Computed values

HfZrPtCo (F-43m) by r²SCAN → volume 18 Å³ per atom
Co5NiAl6 (Cmmm) by PET-OMat-S (machine-learned potential) → volume 12 Å³ per atom